Simulation summary

PET-OMAD-S (machine-learned potential) gives rhombohedral GaAlO<sub>3</sub> in R-3 (R-3 order with 25% unlike pairs) a configurational energy (R3c ordering taken as zero) of -0.076 meV per atom.